Task: estimate the PET-OMat-S (machine-learned potential) result for the manganese vanadium fluoride MnVF6 in R-3 (remark: without LO-TO splitting).
Answer: highest-frequency Γ mode without LO–TO splitting 575 cm-1

Task: estimate the SevenNet-0 (machine-learned potential) result for IrAsTe in Pmn2_1 (+2% biaxial strain in the (100) plane, other dimensions held) (remark: without LO-TO splitting).
Answer: highest-frequency Γ mode without LO–TO splitting 200 cm-1

Task: estimate the DFT-PBEsol result for the francium scandium fluoride Fr3ScF6 in I4/m (remark: without LO-TO splitting).
Answer: highest-frequency Γ mode without LO–TO splitting 482 cm-1

Task: estimate the SevenNet-l3i5 (machine-learned potential) result for TiWC in I41md (remark: doubtful: it relaxed to a cell whose proportions differ from the given one's by over 8%; without LO-TO splitting).
Answer: highest-frequency Γ mode without LO–TO splitting 705 cm-1

Task: estimate the DFT-PBEsol result for the strontium lithium magnesium phosphide Sr3Li2Mg2P4 in P-3m1 (remark: without LO-TO splitting).
Answer: highest-frequency Γ mode without LO–TO splitting 425 cm-1

Task: estimate the EAM (force field) result for intermetallic MgFePt2 in P4/mmm (remark: doubtful: it relaxed to a cell whose proportions differ from the given one's by over 8%; without LO-TO splitting).
Answer: highest-frequency Γ mode without LO–TO splitting 263 cm-1

Task: estimate the DFT-PBEsol result for intermetallic AgZn2Al in Pmmn (remark: without LO-TO splitting).
Answer: highest-frequency Γ mode without LO–TO splitting 275 cm-1

Task: estimate the DFT-PBEsol result for In2AlN3 in P3m1 (at 5 GPa) (remark: without LO-TO splitting).
Answer: highest-frequency Γ mode without LO–TO splitting 763 cm-1

Task: estimate the DFT (LDA) result for MnAl (manganese aluminum) in Pm-3m (remark: without LO-TO splitting).
Answer: highest-frequency Γ mode without LO–TO splitting 353 cm-1

Q: What does DFT-PBEsol give for Zn3Mg3S2Se4 in Cm (+2% uniaxial strain along [010], other dimensions held) (remark: without LO-TO splitting)?
A: The highest-frequency Γ mode without LO–TO splitting is 334 cm-1.

Q: What does MACE-MPA-0 (machine-learned potential) give for intermetallic Sc2RhNi in P4/mmm (remark: without LO-TO splitting)?
A: The highest-frequency Γ mode without LO–TO splitting is 254 cm-1.

Task: estimate the DFT-r2SCAN result for intermetallic SrAg2GaSn in Imm2 (remark: without LO-TO splitting).
Answer: highest-frequency Γ mode without LO–TO splitting 198 cm-1